Relaxed structures from a DFT study of these cases:
- the Ti-Ti pair (Ti on Co's site) in Co (Fm-3m); 108-site supercell
- Ti on Co's site in Co (Fm-3m); 108-site supercell

They can include metastable forms, forms that only their symmetry keeps from distorting, and reference structures, such as a clean host or a free molecule. Many lattices were held, and may come from another functional. Learned potentials proposed many of the starting structures, and made any amorphous part.

A supercell with Ti in place of Co and Ti in place of Co (106 Co and 2 Ti atoms, net moment 186.1 μB), relaxed in r2SCAN:
108
Lattice="0 -10.5386 0 -10.5386 0 0 0 0 -10.5386" pbc="T T T"
Co -5.247 -10.537 -8.782
Co -7.048 -8.784 -8.782
Ti -10.461 -8.705 -8.782
Co -3.539 -8.743 -8.782
Co -8.727 -6.97 -8.782
Co -5.28 -7.015 -8.782
Co -1.796 -6.999 -8.782
Co -7.01 -5.253 -8.782
Co -3.523 -5.259 -8.782
Co -0.001 -5.292 -8.782
Co -8.771 -3.523 -8.782
Co -5.285 -3.529 -8.782
Co -1.755 -3.491 -8.782
Co -10.499 -1.783 -8.782
Co -7.015 -1.767 -8.782
Co -3.568 -1.812 -8.782
Ti -1.834 -0.078 -8.782
Co -8.756 -0.04 -8.782
Co -8.729 -8.776 -6.972
Co -5.274 -8.776 -7.022
Co -1.793 -8.745 -6.974
Co -10.532 -6.972 -6.972
Co -7.021 -7.013 -7.016
Co -3.523 -7.016 -7.015
Co -8.77 -5.265 -7.016
Co -5.273 -5.266 -7.016
Co -1.763 -5.265 -7.022
Co -10.532 -3.517 -7.022
Co -7.022 -3.517 -7.016
Co -3.525 -3.518 -7.016
Co -8.772 -1.766 -7.015
Co -5.274 -1.769 -7.016
Co -1.763 -1.81 -6.972
Co -10.502 -0.037 -6.974
Co -7.021 -0.007 -7.022
Co -3.566 -0.006 -6.972
Co -10.537 -8.78 -5.293
Co -3.526 -8.777 -5.259
Co -8.773 -7.017 -5.26
Co -5.27 -7.021 -5.261
Co -1.762 -7.013 -5.259
Co -7.022 -5.266 -5.261
Co -3.518 -5.269 -5.261
Co -8.777 -3.513 -5.261
Co -5.273 -3.516 -5.261
Co -10.533 -1.77 -5.259
Co -7.025 -1.761 -5.261
Co -3.522 -1.765 -5.26
Co -8.769 -0.005 -5.259
Co -1.758 -0.002 -5.293
Co -7.014 -8.779 -5.25
Co -10.535 -5.258 -5.25
Co -1.76 -3.525 -5.25
Co -5.281 -0.003 -5.25
Co -0.004 -10.535 -3.513
Co -8.785 -8.781 -3.513
Co -5.27 -8.78 -3.513
Co -1.753 -8.786 -3.513
Co -7.02 -7.021 -3.513
Co -3.518 -7.021 -3.513
Co 0.001 -7.029 -3.513
Co -8.778 -5.264 -3.513
Co -5.27 -5.268 -3.513
Co -1.758 -5.268 -3.513
Co -10.537 -3.514 -3.513
Co -7.024 -3.514 -3.513
Co -3.517 -3.518 -3.513
Co -8.777 -1.761 -3.513
Co -5.275 -1.761 -3.513
Co -1.757 -1.753 -3.513
Co -7.025 -0.002 -3.513
Co -3.51 -0.001 -3.513
Co -7.014 -8.779 -1.776
Co -3.526 -8.777 -1.766
Co -8.773 -7.017 -1.766
Co -5.27 -7.021 -1.765
Co -1.762 -7.013 -1.766
Co -10.535 -5.258 -1.776
Co -7.022 -5.266 -1.764
Co -3.518 -5.269 -1.765
Co -8.777 -3.513 -1.765
Co -5.273 -3.516 -1.764
Co -1.76 -3.525 -1.776
Co -10.533 -1.77 -1.766
Co -7.025 -1.761 -1.765
Co -3.522 -1.765 -1.766
Co -8.769 -0.005 -1.766
Co -5.281 -0.003 -1.776
Co -10.537 -8.78 -1.733
Co -1.758 -0.002 -1.733
Co -8.729 -8.776 -0.054
Co -1.793 -8.745 -0.052
Co -10.532 -6.972 -0.054
Co -1.763 -1.81 -0.054
Co -10.502 -0.037 -0.052
Co -3.566 -0.006 -0.054
Co -5.274 -8.776 -0.004
Co -7.021 -7.013 -0.01
Co -3.523 -7.016 -0.011
Co -8.77 -5.265 -0.01
Co -5.273 -5.266 -0.01
Co -1.763 -5.265 -0.004
Co -10.532 -3.517 -0.004
Co -7.022 -3.517 -0.01
Co -3.525 -3.518 -0.01
Co -8.772 -1.766 -0.011
Co -5.274 -1.769 -0.01
Co -7.021 -0.007 -0.004

A supercell with Ti in place of Co and Ti in place of Co (106 Co and 2 Ti atoms, net moment 186.3 μB), relaxed in r2SCAN:
108
Lattice="0 -10.5386 0 -10.5386 0 0 0 0 -10.5386" pbc="T T T"
Co -7.03 -8.771 -8.782
Co -3.509 -8.771 -8.782
Ti 0 -8.819 -8.782
Co -8.747 -6.993 -8.782
Co -5.269 -7.026 -8.782
Co -1.792 -6.993 -8.782
Co -7.007 -5.269 -8.782
Co -3.531 -5.269 -8.782
Co 0 -5.269 -8.782
Co -8.747 -3.545 -8.782
Co -5.269 -3.513 -8.782
Co -1.792 -3.545 -8.782
Co -7.03 -1.767 -8.782
Co -3.509 -1.767 -8.782
Ti 0 -1.72 -8.782
Co -8.694 0 -8.782
Co -5.269 0 -8.782
Co -1.844 0 -8.782
Co -8.736 -8.787 -6.98
Co -5.269 -8.776 -7.024
Co -1.802 -8.787 -6.98
Co -7.02 -7.021 -7.019
Co -3.519 -7.021 -7.019
Co 0 -6.993 -6.991
Co -8.774 -5.269 -7.017
Co -5.269 -5.269 -7.022
Co -1.765 -5.269 -7.017
Co -7.02 -3.518 -7.019
Co -3.519 -3.518 -7.019
Co 0 -3.545 -6.991
Co -8.736 -1.751 -6.98
Co -5.269 -1.763 -7.024
Co -1.802 -1.751 -6.98
Co -7.014 0 -7.01
Co -3.525 0 -7.01
Co 0 0 -6.938
Co -7.011 -8.777 -5.254
Co -3.528 -8.777 -5.254
Co 0 -8.771 -5.273
Co -8.775 -7.021 -5.264
Co -5.269 -7.02 -5.264
Co -1.764 -7.021 -5.264
Co -7.022 -5.269 -5.266
Co -3.516 -5.269 -5.266
Co 0 -5.269 -5.251
Co -8.775 -3.518 -5.264
Co -5.269 -3.519 -5.264
Co -1.764 -3.518 -5.264
Co -7.011 -1.762 -5.254
Co -3.528 -1.762 -5.254
Co 0 -1.767 -5.273
Co -8.767 0 -5.257
Co -5.269 0 -5.257
Co -1.772 0 -5.257
Co -8.781 -8.776 -3.513
Co -5.269 -8.775 -3.513
Co -1.758 -8.776 -3.513
Co -7.02 -7.02 -3.513
Co -3.519 -7.02 -3.513
Co 0 -7.026 -3.513
Co -8.778 -5.269 -3.513
Co -5.269 -5.269 -3.513
Co -1.76 -5.269 -3.513
Co -7.02 -3.519 -3.513
Co -3.519 -3.519 -3.513
Co 0 -3.513 -3.513
Co -8.781 -1.763 -3.513
Co -5.269 -1.763 -3.513
Co -1.758 -1.763 -3.513
Co -7.013 0 -3.513
Co -3.525 0 -3.513
Co 0 0 -3.513
Co -7.011 -8.777 -1.772
Co -3.528 -8.777 -1.772
Co 0 -8.771 -1.752
Co -8.775 -7.021 -1.762
Co -5.269 -7.02 -1.762
Co -1.764 -7.021 -1.762
Co -7.022 -5.269 -1.76
Co -3.516 -5.269 -1.76
Co 0 -5.269 -1.775
Co -8.775 -3.518 -1.762
Co -5.269 -3.519 -1.762
Co -1.764 -3.518 -1.762
Co -7.011 -1.762 -1.772
Co -3.528 -1.762 -1.772
Co 0 -1.767 -1.752
Co -8.767 0 -1.768
Co -5.269 0 -1.769
Co -1.772 0 -1.768
Co 0 0 -0.088
Co -8.736 -8.787 -0.046
Co -5.269 -8.776 -0.001
Co -1.802 -8.787 -0.046
Co -7.02 -7.021 -0.007
Co -3.519 -7.021 -0.007
Co 0 -6.993 -0.035
Co -8.774 -5.269 -0.008
Co -5.269 -5.269 -0.004
Co -1.765 -5.269 -0.008
Co -7.02 -3.518 -0.007
Co -3.519 -3.518 -0.007
Co 0 -3.545 -0.035
Co -8.736 -1.751 -0.046
Co -5.269 -1.763 -0.001
Co -1.802 -1.751 -0.046
Co -7.014 0 -0.015
Co -3.525 0 -0.015

A supercell with Ti in place of Co and Ti in place of Co (106 Co and 2 Ti atoms, net moment 186.3 μB), relaxed in r2SCAN:
108
Lattice="0 -10.5386 0 -10.5386 0 0 0 0 -10.5386" pbc="T T T"
Co -5.265 -8.775 -10.531
Co -7.014 -3.517 -10.536
Co -0.007 -3.517 -10.531
Co -8.776 -1.804 -10.503
Co -5.265 -1.768 -10.536
Co -6.978 -0.006 -10.503
Co -5.258 -10.537 -8.77
Co -7.034 -8.775 -8.778
Co -3.495 -8.78 -8.778
Ti -0.004 -8.778 -8.792
Co -8.738 -6.973 -8.772
Co -5.266 -7.024 -8.777
Co -1.799 -6.983 -8.781
Co -7.01 -5.258 -8.775
Co -3.524 -5.258 -8.778
Co -0.003 -5.287 -8.778
Co -8.784 -3.524 -8.77
Co -5.266 -3.516 -8.777
Co -1.758 -3.517 -8.777
Co -7.008 -1.774 -8.78
Co -3.524 -1.772 -8.775
Co -0.007 -1.748 -8.778
Co -8.742 -0.04 -8.809
Co -1.809 -0.044 -8.772
Co -8.742 -8.785 -6.988
Co -5.265 -8.779 -7.026
Co -1.798 -8.78 -6.989
Co -7.02 -7.016 -7.019
Co -3.515 -7.019 -7.019
Co -0.002 -6.984 -6.989
Co -8.777 -5.266 -7.019
Co -5.267 -5.265 -7.02
Co -1.763 -5.267 -7.019
Co -7.019 -3.516 -7.021
Co -3.517 -3.515 -7.02
Co -0.003 -3.517 -7.026
Co -8.776 -1.756 -7.022
Co -5.266 -1.763 -7.021
Co -1.766 -1.762 -7.019
Co -10.536 -0.041 -6.988
Co -7.026 -0.006 -7.022
Co -3.517 -0.005 -7.019
Co -7.011 -8.778 -5.261
Co -3.522 -8.779 -5.263
Co -0.005 -8.777 -5.291
Co -8.778 -7.011 -5.277
Co -5.267 -7.021 -5.268
Co -1.763 -7.019 -5.271
Co -7.021 -5.267 -5.271
Co -3.515 -5.267 -5.269
Co -0.003 -5.26 -5.263
Co -8.779 -3.522 -5.276
Co -5.267 -3.515 -5.27
Co -1.761 -3.516 -5.268
Co -7.019 -1.763 -5.268
Co -3.516 -1.761 -5.271
Co -0.004 -1.771 -5.261
Co -5.26 -0.003 -5.276
Co -1.771 -0.004 -5.277
Co -8.777 -0.005 -5.247
Co -0.041 -10.536 -3.551
Co -8.785 -8.742 -3.551
Co -5.266 -8.777 -3.52
Co -1.756 -8.776 -3.517
Co -7.016 -7.02 -3.52
Co -3.516 -7.019 -3.518
Co -0.006 -7.026 -3.517
Co -8.779 -5.265 -3.512
Co -5.265 -5.267 -3.518
Co -1.763 -5.266 -3.518
Co -7.019 -3.515 -3.519
Co -3.515 -3.517 -3.518
Co -0.005 -3.517 -3.52
Co -8.78 -1.798 -3.549
Co -5.267 -1.763 -3.519
Co -1.762 -1.766 -3.52
Co -6.984 -0.002 -3.549
Co -3.517 -0.003 -3.512
Co -3.524 -8.784 -1.769
Co -6.973 -8.738 -1.767
Co -8.775 -7.034 -1.761
Co -5.258 -7.01 -1.764
Co -1.774 -7.008 -1.759
Co -10.537 -5.258 -1.769
Co -7.024 -5.266 -1.761
Co -3.516 -5.266 -1.762
Co -8.78 -3.495 -1.761
Co -5.258 -3.524 -1.761
Co -1.772 -3.524 -1.764
Co -6.983 -1.799 -1.758
Co -3.517 -1.758 -1.761
Co -0.044 -1.809 -1.767
Co -5.287 -0.003 -1.761
Co -1.748 -0.007 -1.761
Co -0.04 -8.742 -1.729
Ti -8.778 -0.004 -1.747
Co -1.804 -8.776 -0.036
Co -8.73 -8.73 0
Co -7.01 -7.01 0
Co -3.517 -7.014 -0.003
Co -0.006 -6.978 -0.036
Co -8.775 -5.265 -0.008
Co -5.263 -5.263 0
Co -1.768 -5.265 -0.003
Co -3.519 -3.519 0
Co -1.772 -1.772 0
Co -0.052 -0.052 0
Co -3.517 -0.007 -0.008

A supercell with Ti in place of Co and Ti in place of Co (106 Co and 2 Ti atoms, net moment 186.1 μB), relaxed in r2SCAN:
108
Lattice="0 -10.5386 0 -10.5386 0 0 0 0 -10.5386" pbc="T T T"
Co -5.269 -8.775 -10.533
Co 0 -3.553 -10.495
Co -7.019 -3.519 -10.537
Co -3.519 -3.519 -10.537
Co -8.734 -1.757 -10.505
Co -1.805 -1.757 -10.505
Co -5.269 -10.533 -8.775
Co -7.04 -8.777 -8.777
Co -3.499 -8.777 -8.777
Ti 0 -8.779 -8.779
Co -8.74 -6.986 -8.777
Co -5.269 -7.026 -8.779
Co -1.798 -6.986 -8.777
Co -7.013 -5.261 -8.779
Co -3.526 -5.261 -8.779
Co 0 -5.297 -8.771
Co -8.778 -3.516 -8.78
Co -5.269 -3.516 -8.778
Co -1.76 -3.516 -8.78
Co -7.003 -1.766 -8.772
Co -3.535 -1.766 -8.772
Co 0 -1.736 -8.803
Co -8.734 -0.034 -8.781
Co -1.805 -0.034 -8.781
Co -8.74 -8.777 -6.986
Co -5.269 -8.779 -7.026
Co -1.798 -8.777 -6.986
Co -7.022 -7.019 -7.019
Co -3.517 -7.019 -7.019
Co 0 -6.986 -6.986
Co -8.775 -5.269 -7.02
Co -5.269 -5.266 -7.023
Co -1.764 -5.269 -7.02
Co -7.016 -3.515 -7.023
Co -3.522 -3.515 -7.023
Co 0 -3.509 -7.03
Co -8.778 -1.759 -7.022
Co -5.269 -1.761 -7.023
Co -1.76 -1.759 -7.022
Co -7.019 -0.002 -7.02
Co -3.519 -0.002 -7.02
Co 0 -0.043 -6.986
Co -7.013 -8.779 -5.261
Co -3.526 -8.779 -5.261
Co 0 -8.771 -5.297
Co -8.775 -7.02 -5.269
Co -5.269 -7.023 -5.266
Co -1.764 -7.02 -5.269
Co -7.02 -5.269 -5.269
Co -3.518 -5.269 -5.269
Co 0 -5.269 -5.269
Co -8.775 -3.519 -5.269
Co -5.269 -3.516 -5.272
Co -1.764 -3.519 -5.269
Co -7.013 -1.76 -5.277
Co -3.526 -1.76 -5.277
Co -8.772 0 -5.269
Co -5.269 0 -5.269
Co -1.767 0 -5.269
Co 0 -1.767 -5.241
Co 0 -10.495 -3.553
Co 0 -3.552 -3.552
Co -8.74 -1.762 -3.552
Co -1.798 -1.762 -3.552
Co -7.019 -10.537 -3.519
Co -3.519 -10.537 -3.519
Co -8.778 -8.78 -3.516
Co -5.269 -8.778 -3.516
Co -1.76 -8.78 -3.516
Co -7.016 -7.023 -3.515
Co -3.522 -7.023 -3.515
Co 0 -7.03 -3.509
Co -8.775 -5.269 -3.519
Co -5.269 -5.272 -3.516
Co -1.764 -5.269 -3.519
Co -7.022 -3.52 -3.52
Co -3.517 -3.52 -3.52
Co -5.269 -1.76 -3.512
Co -8.734 -10.505 -1.757
Co -1.805 -10.505 -1.757
Co -7.003 -8.772 -1.766
Co -3.535 -8.772 -1.766
Co -8.778 -7.022 -1.759
Co -5.269 -7.023 -1.761
Co -1.76 -7.022 -1.759
Co -7.013 -5.277 -1.76
Co -3.526 -5.277 -1.76
Co 0 -5.241 -1.767
Co -8.74 -3.552 -1.762
Co -1.798 -3.552 -1.762
Co -5.269 -3.512 -1.76
Co -7.04 -1.761 -1.761
Co -3.499 -1.761 -1.761
Ti 0 -1.76 -1.76
Co -5.269 -0.006 -1.764
Co 0 -8.803 -1.736
Co -8.734 -8.781 -0.034
Co -1.805 -8.781 -0.034
Co -7.019 -7.02 -0.002
Co -3.519 -7.02 -0.002
Co 0 -6.986 -0.043
Co -8.772 -5.269 0
Co -5.269 -5.269 0
Co -1.767 -5.269 0
Co -5.269 -1.764 -0.006
Co -7.013 0 0
Co -3.526 0 0
Co 0 0 0
